Calculated properties

Task: estimate the SevenNet-l3i5 (machine-learned potential) result for Sc₂S₂Te (I4/mmm) (remark: without LO-TO splitting).
Answer: highest zone-center phonon 344 cm-1